Calculated properties

1. ZrSiC2 (11-20) surface [P63mc, no. 186], thickness t = 4.9 Å: PET-OMAD-S (machine-learned potential) (remark: doubtful: the cells may differ in a second way, such as a distortion that only some of them made, so their differences needn't come from the stated change) surface energy γ 1.5 J/m^2
2. TaNbW2O8 [Cmm2], (010) surface, 7.0 Å film: DFT-PBEsol work function Φ 5.0 eV
3. ordered InAs0.25Sb0.5P0.25 [Pm, no. 6], As_Sb^{0} (site 2 of 2), 32-atom host supercell: HSEsol theoretical gap between the highest occupied and lowest unoccupied levels 0.117 eV
4. willemite-II Si3N4 [I-43d, no. 220]: DFT-r2SCAN Hill shear modulus 164.7 GPa, Hill-averaged Young's modulus 411.7 GPa, elastic stiffness constant C11 406.9 GPa, elastic stiffness constant C12 208.0 GPa, elastic stiffness constant C44 230.9 GPa, Poisson's ratio (Voigt–Reuss–Hill average) 0.250; vs observed: Si3N4 (phase not stated): Poisson's ratio = 0.26 (engineering ceramic); Si3N4 (β, P63/m): shear modulus = 120 GPa (ceramic, sintered with 2 wt% Al2O3 and 6 wt% Y2O3, over 99.5% dense), Young's modulus = 317 GPa (ceramic, isotropic polycrystal)
5. ordered MgGe0.5Si0.5N2 [P21, no. 4], Bi_Mg (site 1 of 2), 1 in every 8 substituted: DFT-r2SCAN total spin moment m_s of the cell 1 μ_B
6. vacancy-ordered double perovskite Cs2PtBr6 (110) surface [Fm-3m, no. 225], thickness t = 7.5 Å: DFT-PBEsol electron affinity χ 4.7 eV
7. ordered Ge0.5Si0.5O2 (010) surface [Cc, no. 9], thickness t = 4.4 Å: HSE06@PBE electron affinity χ 3.6 eV
8. dhcp Co (0001) surface [P63/mmc, no. 194], thickness t = 6.0 Å: DFT-PBEsol nearest-neighbor distance averaged over all atoms 2.407 Å, slab thickness d between the centres of the outermost atoms 3.894 Å, shortest interatomic distance d_min 2.407 Å
9. Si2CGe [I-42d, no. 122]: SevenNet-0 (machine-learned potential) enthalpy of formation 0.2 eV atom⁻¹
10. alpha-GeTe [R3m], (11-20) surface, 6.2 Å film: DFT-HSE06 theoretical lowest direct band-gap energy E_dir 1.056 eV
11. KLuF4 (11-20) surface [R-3m, no. 166], thickness t = 5.8 Å: DFT-PBEsol nearest-neighbor distance averaged over all atoms 2.193 Å, slab thickness d between the centres of the outermost atoms 5.666 Å, shortest interatomic distance d_min 2.055 Å
12. TaMoC2 [Imm2, no. 44], W_Ta, 25% W doping: DFT-PBE DOS near E_F (about ±0.4 eV) 0.455 states/eV per atom
13. MgZn2O3 [Cmc21, no. 36], Al_Zn (site 2 of 2), 1 in every 8 substituted: DFT-PBE substitutional energy -2.4 eV
14. α-Al2O3 (0001) surface, thickness t = 4.3 Å: r2SCAN+D4 electron affinity χ 1.8 eV; vs observed: Al2O3 (phase not stated): electron affinity = 1.35 eV
15. Mg3Cd2Be3S8 [Cmm2]: DFT-PBE (remark: doubtful: it includes the strain energy of another functional's geometry) enthalpy of formation -1.0 eV atom⁻¹
16. In2AlP3 [Imm2], (010) surface, 18.2 Å film: HSE06@PBE valence band maximum below the vacuum level 5.7 eV